Calculated properties

With r2SCAN on r2SCAN+rVV10 geometries, we obtain for a C atom (in C4H10Ga; bonded to 3 H and C; one of 2 alike) of reacted GaEt3 (split into C4H10Ga (on Co) and C2H5 (on Co)) on uncovered (0001) face of cobalt (surface concentration Γ = 1.19 nm⁻²) (remark: other products may be lower) an initial-state Bader charge of C (no core hole) of 0.06 e, a Bader charge on core-ionised C, counting the hole's positive charge of -1.09 e and a Bader electron gain ΔN of the adsorbate in response to core ionization (overestimates the transferred charge) of 0.59.
With r2SCAN on r2SCAN+rVV10 geometries, we obtain for a C atom (in C7H5O2Ru; bonded to O and Ru; one of 2 alike) of the adsorbed product of the step O-H* + RuCpEt(CO)2 → O-Ru(C5H5)(CO)2* + C2H6 on α-cristobalite SiO2(101) surface with 4.9 single silanol groups per nm² (surface concentration Γ = 0.61 nm⁻²) (remark: the product may have lower forms) an initial-state Bader charge of C (no core hole) of 1.00 e, a Bader charge on core-ionised C, counting the hole's positive charge of 0.43 e, a Bader electron gain ΔN of the adsorbate in response to core ionization (overestimates the transferred charge) of 0.16 and a spread of initial-state C 1s binding-energy shifts over like sites (maximum minus minimum) of 0.20 eV.
Calculations on a C atom (bonded to O and 2 C, and to Si of the surface) of intact adsorbed acetone on clean CoSi2(111) with the surface stacking sequence Si/Co/Si (surface concentration Γ = 0.91 nm⁻²) with r2SCAN on r2SCAN+rVV10 geometries (remark: a bond of the surface opens) yield an initial-state Bader charge of C (no core hole) of -0.14 e, a Bader charge on core-ionised C, counting the hole's positive charge of -0.83 e and a Bader electron gain ΔN of the adsorbate in response to core ionization (overestimates the transferred charge) of 0.49.
With r2SCAN, we obtain for the B-C pair (B_Si–C_i) in 4H-SiC (4H polytype, charge +1, on the Si site with 4 C at 1.88 to 1.89 Å, atom: C with 1 B at 1.46 Å and 2 C at 1.47 to 1.48 Å, part of the defect) a ground-state partial charge on carbon from Bader analysis of -0.71 e.
Calculations on a C atom (bonded to O and 2 C, and to O of the surface) of intact adsorbed hexafluoroacetylacetone (enol) on hydroxyl-covered monoclinic HfO2(-111) with OH densities of 2.3 nm⁻² (terminal) and 2.3 nm⁻² (bridging) (surface concentration Γ = 0.76 nm⁻²) with r2SCAN on r2SCAN+rVV10 geometries (remark: at best metastable, as a reacted form is lower; a bond of the surface opens) yield an initial-state Bader charge of C (no core hole) of 1.17 e, a Bader charge on core-ionised C, counting the hole's positive charge of 0.03 e and a Bader electron gain ΔN of the adsorbate in response to core ionization (overestimates the transferred charge) of 0.67.
Calculations on a C atom (bonded to H, 2 C and Ru; one of 6 alike) of intact adsorbed (benzene)(1,3-cyclohexadiene)ruthenium on O-covered Mo(110) (0.50 ML, threefold sites, 2×1) (surface concentration Γ = 0.89 nm⁻²) with r2SCAN on r2SCAN+rVV10 geometries (remark: partly dissociated, with a bond stretched by over 18%; at best metastable, as a reacted form is lower) yield an initial-state Bader charge of C (no core hole) of -0.12 e, a Bader charge on core-ionised C, counting the hole's positive charge of -1.26 e, a Bader electron gain ΔN of the adsorbate in response to core ionization (overestimates the transferred charge) of 0.68 and a spread of initial-state C 1s binding-energy shifts over like sites (maximum minus minimum) of 0.44 eV.
Calculations on a C atom (in C2H3O; bonded to 3 H and C) of reacted acetic acid (split into C2H3O (on Ta) and OH (on Ta)) on clean c-TaN(100) with a distorted structure (surface concentration Γ = 0.65 nm⁻²) with r2SCAN on r2SCAN+rVV10 geometries (remark: the thin slab distorts; the surface is metastable, as it has a lower form; other products may be lower) yield an initial-state Bader charge of C (no core hole) of 0.06 e, a Bader charge on core-ionised C, counting the hole's positive charge of -1.10 e and a Bader electron gain ΔN of the adsorbate in response to core ionization (overestimates the transferred charge) of 0.67.
Calculations on a C atom (in C4F5; bonded to C and 2 F; one of 2 alike) of reacted hexafluorobutadiene (split into C4F5 (on Ti) and F (on Ti)) on bare TiN(100) (coverage 0.86 per nm²) with r2SCAN on r2SCAN+rVV10 geometries (remark: other products may be lower) yield an initial-state Bader charge of C (no core hole) of 0.80 e, a Bader charge on core-ionised C, counting the hole's positive charge of 0.12 e, a Bader electron gain ΔN of the adsorbate in response to core ionization (overestimates the transferred charge) of 0.76 and a spread of initial-state C 1s binding-energy shifts over like sites (maximum minus minimum) of 0.19 eV.
With r2SCAN on r2SCAN+rVV10 geometries, we obtain for a C atom (bonded to H and 2 C; one of 2 alike) of intact adsorbed benzene on p(2×2) asymmetric-dimer reconstruction of clean Si(100) (surface concentration Γ = 0.85 nm⁻²) an initial-state Bader charge of C (no core hole) of -0.07 e, a Bader charge on core-ionised C, counting the hole's positive charge of -1.20 e and a Bader electron gain ΔN of the adsorbate in response to core ionization (overestimates the transferred charge) of 0.40.
With r2SCAN on r2SCAN+rVV10 geometries, we obtain for a C atom (bonded to 3 H and N; one of 2 alike) of gaseous (dimethylamino)silane (SiH3(NMe2)) (free molecule) an initial-state Bader charge of C (no core hole) of 0.37 e and a Bader charge on core-ionised C, counting the hole's positive charge of -0.75 e.
Calculations on a C atom (bonded to 3 H and N; one of 3 alike) of gaseous trihydrido(trimethylamine)aluminium (AlH3(NMe3)) (free molecule) with r2SCAN on r2SCAN+rVV10 geometries yield an initial-state Bader charge of C (no core hole) of 0.40 e and a Bader charge on core-ionised C, counting the hole's positive charge of -0.80 e.
Calculations on a C atom (bonded to 2 H, O and C; C-O 1.46 Å, C-C 1.51 Å) of intact adsorbed Si(OEt)4 on clean a-InGaZnO4 slab (surface concentration Γ = 0.86 nm⁻²) with r2SCAN on r2SCAN+rVV10 geometries (remark: one small patch, and a learned potential made the glass; at best metastable, as a reacted form is lower) yield an initial-state Bader charge of C (no core hole) of 0.46 e, a Bader charge on core-ionised C, counting the hole's positive charge of -0.61 e and a Bader electron gain ΔN of the adsorbate in response to core ionization (overestimates the transferred charge) of 0.13.
With r2SCAN on r2SCAN+rVV10 geometries, we obtain for a C atom (bonded to 3 H and C; one of 2 alike) of intact adsorbed ZnEt2 on pristine MgO (100) facet (surface concentration Γ = 0.71 nm⁻²) an initial-state Bader charge of C (no core hole) of 0.04 e, a Bader charge on core-ionised C, counting the hole's positive charge of -1.07 e and a Bader electron gain ΔN of the adsorbate in response to core ionization (overestimates the transferred charge) of 0.11.
With r2SCAN on r2SCAN+rVV10 geometries, we obtain for a C atom (in C2H5; bonded to 2 H and C, and to 2 Ru of the surface) of reacted RuCpEt(CO)2 (split into C7H5O2Ru (on Ru) and C2H5 (on Ru)) on Ru(0001) with a quarter monolayer of atomic oxygen adsorbed at hcp hollows in a (2×2) arrangement (surface concentration Γ = 0.99 nm⁻²) (remark: other products may be lower) an initial-state Bader charge of C (no core hole) of -0.22 e, a Bader charge on core-ionised C, counting the hole's positive charge of -1.08 e and a Bader electron gain ΔN of the adsorbate in response to core ionization (overestimates the transferred charge) of 0.78.
With r2SCAN on r2SCAN+rVV10 geometries, we obtain for a C atom (bonded to 3 H and C; one of 4 alike) of intact adsorbed Hf(OEt)4 on (0001)-oriented β-Si3N4 with surface concentrations of 6.0 × 10¹⁴ NH2/cm² and 6.0 × 10¹⁴ NH/cm² (surface concentration Γ = 0.67 nm⁻²) an initial-state Bader charge of C (no core hole) of 0.03 e, a Bader charge on core-ionised C, counting the hole's positive charge of -1.09 e, a Bader electron gain ΔN of the adsorbate in response to core ionization (overestimates the transferred charge) of 0.05 and a spread of initial-state C 1s binding-energy shifts over like sites (maximum minus minimum) of 0.12 eV.
Calculations on a C atom (bonded to 2 H, N and C; one of 4 alike) of gaseous tetrakis(ethylmethylamido)hafnium (Hf(NEtMe)4) (free molecule) with r2SCAN on r2SCAN+rVV10 geometries yield an initial-state Bader charge of C (no core hole) of 0.46 e and a Bader charge on core-ionised C, counting the hole's positive charge of -0.69 e.
Calculations on a C atom (bonded to 3 H and Si; one of 3 alike) of intact adsorbed SiMe3(OMe) on pristine NiAl (110) facet (surface concentration Γ = 1.08 nm⁻²) with r2SCAN on r2SCAN+rVV10 geometries (remark: the hole is probably overscreened in this small cell) yield a Bader charge on core-ionised C, counting the hole's positive charge of -1.43 e and a Bader electron gain ΔN of the adsorbate in response to core ionization (overestimates the transferred charge) of 0.31.
With r2SCAN on r2SCAN+rVV10 geometries, we obtain for a C atom (bonded to 2 H, C and Ga) of intact adsorbed GaEt3 on pristine RuAl (110) facet (surface concentration Γ = 1.00 nm⁻²) (remark: partly dissociated, with a bond stretched by over 18%; at best metastable, as a reacted form is lower) an initial-state Bader charge of C (no core hole) of -0.31 e, a Bader charge on core-ionised C, counting the hole's positive charge of -1.17 e and a Bader electron gain ΔN of the adsorbate in response to core ionization (overestimates the transferred charge) of 0.62.
Calculations on a C atom (bonded to H and 2 N; one of 2 alike) of intact adsorbed 1,2,4-triazole on non-crystalline Al2O3 carrying 7.2 OH per nm² of surface (surface concentration Γ = 0.90 nm⁻²) with r2SCAN on r2SCAN+rVV10 geometries (remark: one small patch, and a learned potential made the glass; the surface is metastable, as it has a lower form) yield an initial-state Bader charge of C (no core hole) of 1.10 e and a spread of initial-state C 1s binding-energy shifts over like sites (maximum minus minimum) of 0.32 eV.
Calculations on a C atom (bonded to 3 H and C; 2.4 Å above the adsorbate-free surface's top heavy atom) of intact adsorbed C2H6 on Ir(111), with a quarter layer of O in fcc hollows (2×2) (coverage 0.98 per nm²) with r2SCAN on r2SCAN+rVV10 geometries yield an initial-state Bader charge of C (no core hole) of 0.04 e, a Bader charge on core-ionised C, counting the hole's positive charge of -1.10 e and a Bader electron gain ΔN of the adsorbate in response to core ionization (overestimates the transferred charge) of 0.22.
With r2SCAN on r2SCAN+rVV10 geometries, we obtain for a C atom (bonded to H and 2 C; one of 3 alike) of intact adsorbed benzaldehyde on uncovered (111) face of copper (surface concentration Γ = 1.14 nm⁻²) an initial-state Bader charge of C (no core hole) of -0.17 e, a Bader charge on core-ionised C, counting the hole's positive charge of -1.26 e, a Bader electron gain ΔN of the adsorbate in response to core ionization (overestimates the transferred charge) of 0.90 and a spread of initial-state C 1s binding-energy shifts over like sites (maximum minus minimum) of 0.17 eV.
Calculations on a C atom (in CH3Zn; bonded to 3 H and Zn) of reacted ZnMe2 (split into CH3Zn (on Rh) and CH3 (on Rh)) on uncovered (111) face of rhodium (surface concentration Γ = 1.01 nm⁻²) with r2SCAN on r2SCAN+rVV10 geometries (remark: other products may be lower; a charge-transfer final state, so the main line may lie higher) yield a Bader charge on core-ionised C, counting the hole's positive charge of -1.17 e and a Bader electron gain ΔN of the adsorbate in response to core ionization (overestimates the transferred charge) of 0.63.
With r2SCAN on r2SCAN+rVV10 geometries, we obtain for a C atom (bonded to 3 H and C) of gaseous dicarbonyl(cyclopentadienyl)(ethyl)ruthenium (RuCpEt(CO)2) (isolated molecule) an initial-state Bader charge of C (no core hole) of 0.09 e and a Bader charge on core-ionised C, counting the hole's positive charge of -1.09 e.
Calculations on a C atom (bonded to 2 H, N and C) of gaseous (3-aminopropyl)triethoxysilane (APTES) (free molecule) with r2SCAN on r2SCAN+rVV10 geometries yield an initial-state Bader charge of C (no core hole) of 0.37 e and a Bader charge on core-ionised C, counting the hole's positive charge of -0.74 e.
With r2SCAN on r2SCAN+rVV10 geometries, we obtain for a C atom (in C5H5; bonded to H and 2 C, and to 2 W of the surface) of the adsorbed product of the step RuCp2 → Ru(C5H5)* + C5H5* on uncovered (110) face of tungsten (surface concentration Γ = 0.88 nm⁻²) (remark: the product may have lower forms) an initial-state Bader charge of C (no core hole) of -0.31 e, a Bader charge on core-ionised C, counting the hole's positive charge of -1.22 e and a Bader electron gain ΔN of the adsorbate in response to core ionization (overestimates the transferred charge) of 0.85.